With r2SCAN, we obtain for Ni3Sn4 (space group #12) (Ni3Sn4-type structure, axes b < c < a, β = 105°, in shear on (010) along [001], other stresses relaxed) a volume change (at 21% shear strain) of 2.5 %, a volume change (at 22.8% shear strain) of 3.0 % and a volume change (at 24.5% shear strain) of 3.5 %.
With r2SCAN, we obtain for an ordered alloy with P substituting for 1 of 16 Mo atoms in molybdenum (space group #229) (uncharged Mo15P ordered cell, symmetry Pm-3m, pulled along [100] under uniaxial stress) a volume change (at 15% tensile strain) of 4.4 %.
With r2SCAN, we obtain for BeTe (space group F-43m) (in tension along [110], other stresses relaxed) a volume change (at 1% tensile strain) of 0.6 %, a volume change (at 2.5% tensile strain) of 1.5 %, a volume change (at 5% tensile strain) of 2.8 %, a volume change (at 7.5% tensile strain) of 4.1 %, a volume change (at 10% tensile strain) of 5.4 % and a volume change (at 12.5% tensile strain) of 6.6 %.
Calculations on scandium trialuminide (space group #221) (L12 phase, uniaxially compressed along [111] with the remaining stresses relaxed to zero) with r2SCAN (remark: past the first instability in r2SCAN) yield a volume change (at 14% compressive strain) of -6.6 %, a volume change (at 16% compressive strain) of -6.3 %, a volume change (at 18% compressive strain) of -5.5 %, a volume change (at 19% compressive strain) of -5.2 %, a volume change (at 20% compressive strain) of -4.4 % and a volume change (at 22% compressive strain) of -0.3 %.
With r2SCAN, we obtain for cadmium sulfide (space group #186) (wurtzite, (10-10)[-12-10] shear, all other stress components relaxed) a volume change (at 1.4% shear strain) of 0.0 %, a volume change (at 3.5% shear strain) of -0.1 %, a volume change (at 7% shear strain) of -0.3 %, a volume change (at 10.5% shear strain) of -0.6 %, a volume change (at 14% shear strain) of -1.2 % and a volume change (at 17.5% shear strain) of -1.9 %.
With r2SCAN, we obtain for SrF2 (space group Fm-3m) (fluorite-type structure, in shear on (001) along [100], other stresses relaxed) (remark: past the first instability in r2SCAN) a volume change (at 49% shear strain) of 6.1 %.
With r2SCAN, we obtain for boron nitride (space group #186) (WZ, [10-10] tension, other σij = 0) a volume change (at 11.2% tensile strain) of 9.7 %, a volume change (at 11.9% tensile strain) of 10.2 % and a volume change (at 12.5% tensile strain) of 10.8 %.
With r2SCAN, we obtain for silver (space group #225) (under (111)[1-10] shear, all other stress components relaxed) a volume change (at 1.4% shear strain) of 0.0 %, a volume change (at 3.5% shear strain) of 0.0 %, a volume change (at 7% shear strain) of 0.1 %, a volume change (at 10.5% shear strain) of 0.3 %, a volume change (at 12.2% shear strain) of 0.4 % and a volume change (at 14% shear strain) of 0.4 %.
Calculations on silica (space group #136) (rutile-type, pulled along [100] with all other stress components at zero) with r2SCAN (remark: past the first instability in r2SCAN) yield a volume change (at 12.5% tensile strain) of 7.1 %, a volume change (at 15% tensile strain) of 9.1 %, a volume change (at 17.5% tensile strain) of 11.1 %, a volume change (at 20% tensile strain) of 13.3 %, a volume change (at 22.5% tensile strain) of 15.6 % and a volume change (at 25% tensile strain) of 18.1 %.
With r2SCAN, we obtain for silicon carbide (space group #216) ([100] tensile test at a constant confining pressure of 8 GPa, other stresses relaxed, stress and strain measured from the hydrostatically compressed state) a volume change (at 30% tensile strain) of 23.2 %, a volume change (at 32.5% tensile strain) of 26.1 %, a volume change (at 35% tensile strain) of 27.9 %, a volume change (at 37.5% tensile strain) of 29.6 % and a volume change (at 40% tensile strain) of 30.1 %.
With r2SCAN, we obtain for MoP (space group P-6m2) (WC-type structure, in shear on (0001) along [2-1-10], other stresses relaxed) a volume change (at 1.4% shear strain) of 0.0 %, a volume change (at 3.5% shear strain) of 0.1 %, a volume change (at 7% shear strain) of 0.4 %, a volume change (at 10.5% shear strain) of 1.0 %, a volume change (at 14% shear strain) of 1.7 % and a volume change (at 17.5% shear strain) of 2.5 %.
With r2SCAN, we obtain for WC (space group P-6m2) (WC-type structure, under a constant hydrostatic pressure of 8 GPa, in shear on (0001) along [1-100], other stresses relaxed, stress and strain counted from the hydrostatic state) a volume change (at 1.4% shear strain) of 0.0 %, a volume change (at 3.5% shear strain) of 0.1 %, a volume change (at 7% shear strain) of 0.3 %, a volume change (at 10.5% shear strain) of 0.8 %, a volume change (at 12.2% shear strain) of 1.0 % and a volume change (at 14% shear strain) of 1.3 %.
Calculations on titanium disilicide (space group #180) (C40 phase, under uniaxial tensile stress along [0001]) with r2SCAN (remark: past the first instability in r2SCAN) yield a volume change (at 12.5% tensile strain) of 10.7 %, a volume change (at 15% tensile strain) of 12.9 %, a volume change (at 17.5% tensile strain) of 15.1 %, a volume change (at 20% tensile strain) of 16.9 %, a volume change (at 22.5% tensile strain) of 18.8 % and a volume change (at 25% tensile strain) of 20.6 %.
With r2SCAN, we obtain for tantalum nitride (space group #187) (WC-type, uniaxial tension along [2-1-13], other stress components relaxed) (remark: past the first instability in r2SCAN) a volume change (at 15% tensile strain) of 8.6 %, a volume change (at 17.5% tensile strain) of 9.9 %, a volume change (at 20% tensile strain) of 11.1 % and a volume change (at 22.5% tensile strain) of 12.1 %.
Calculations on an ordered alloy with As on 1 of 16 W sites in W (space group Im-3m) (neutral W15As cell of symmetry Pm-3m, in tension along [100], other stresses relaxed) with r2SCAN yield a volume change (at 14.2% tensile strain) of 4.1 %, a volume change (at 15% tensile strain) of 4.2 %, a volume change (at 16.2% tensile strain) of 4.2 % and a volume change (at 17.5% tensile strain) of 4.2 %.
With r2SCAN, we obtain for an ordered alloy with Cd substituting for 1 of 8 Ga atoms in gallium arsenide (space group #216) (charge-neutral Ga7CdAs8 cell with F-43m symmetry, sheared on the (111) plane in the [11-2] direction, remaining stresses relaxed to zero) a volume change (at 21% shear strain) of -1.1 %, a volume change (at 24.5% shear strain) of -1.5 %, a volume change (at 28% shear strain) of -1.9 %, a volume change (at 31.5% shear strain) of -2.5 %, a volume change (at 35% shear strain) of -3.1 % and a volume change (at 38.5% shear strain) of -3.8 %.
With r2SCAN, we obtain for Pd2Al3 (space group P-3m1) (D513 structure, in tension along [10-10], other stresses relaxed) a volume change (at 1% tensile strain) of 0.5 %, a volume change (at 2.5% tensile strain) of 1.2 %, a volume change (at 5% tensile strain) of 2.2 %, a volume change (at 7.5% tensile strain) of 3.3 %, a volume change (at 10% tensile strain) of 4.3 % and a volume change (at 12.5% tensile strain) of 5.2 %.
With r2SCAN, we obtain for GeTe (space group R3m) (polar rhombohedral structure, in biaxial tension in (11-20), equal strains in the plane, free along its normal) (remark: past the first instability in r2SCAN) a volume change (at 8% biaxial strain) of 12.7 %, a volume change (at 10% biaxial strain) of 15.9 %, a volume change (at 12% biaxial strain) of 19.1 %, a volume change (at 14% biaxial strain) of 22.4 % and a volume change (at 16% biaxial strain) of 25.7 %.
Calculations on vanadium trialuminide (space group #139) (D022 structure, shear on the (010) plane in the [100] direction, remaining stresses relaxed to zero) with r2SCAN yield a volume change (at 21% shear strain) of 4.9 %, a volume change (at 24.5% shear strain) of 6.3 %, a volume change (at 28% shear strain) of 8.0 % and a volume change (at 31.5% shear strain) of 9.6 %.
With r2SCAN, we obtain for niobium trialuminide (space group #139) (D0_22, uniaxial-strain loading perpendicular to (110), no lateral relaxation) a volume change (at 1.2% tensile strain) of 1.2 %, a volume change (at 3% tensile strain) of 3.0 %, a volume change (at 6% tensile strain) of 6.0 %, a volume change (at 9% tensile strain) of 9.0 %, a volume change (at 12% tensile strain) of 12.0 % and a volume change (at 15% tensile strain) of 15.0 %.
With r2SCAN, we obtain for Ru2Al3 (space group #139) (Os2Al3 prototype, fully relaxed shear in the (010)[100] slip system) (remark: past the first instability in r2SCAN) a volume change (at 24.5% shear strain) of 5.0 %, a volume change (at 28% shear strain) of 6.3 %, a volume change (at 31.5% shear strain) of 7.8 %, a volume change (at 32.4% shear strain) of 8.2 %, a volume change (at 33.2% shear strain) of 8.5 % and a volume change (at 34.1% shear strain) of 9.0 %.
With r2SCAN, we obtain for an ordered alloy with B substituting for 1 of 8 Al atoms in aluminum nitride (space group #186) (wurtzite-type, uncharged Al7BN8 cell in space group P3m1, [0001] tensile loading with all other stresses relaxed to zero) (remark: the structure may change to another form before the highest stress) a volume change (at 19.1% tensile strain) of 14.9 %, a volume change (at 20.3% tensile strain) of 16.2 % and a volume change (at 21.6% tensile strain) of 17.6 %.
Calculations on tin dioxide (space group #136) (rutile-type, [010] shear of (001) planes, otherwise stress-free) with r2SCAN yield a volume change (at 21% shear strain) of -1.0 %, a volume change (at 24.5% shear strain) of -1.6 %, a volume change (at 28% shear strain) of -2.4 %, a volume change (at 31.5% shear strain) of -3.2 %, a volume change (at 35% shear strain) of -4.7 % and a volume change (at 35.9% shear strain) of -5.5 %.
Calculations on niobium nitride (space group #225) (under (001)[100] shear, all other stress components relaxed) with r2SCAN (remark: in r2SCAN the structure is unstable, or nearly so, even before it's strained) yield a volume change (at 1.4% shear strain) of 0.0 %, a volume change (at 3.5% shear strain) of 0.0 %, a volume change (at 7% shear strain) of 0.0 %, a volume change (at 8.8% shear strain) of 0.0 %, a volume change (at 10.5% shear strain) of 0.0 % and a volume change (at 11% shear strain) of 0.0 %.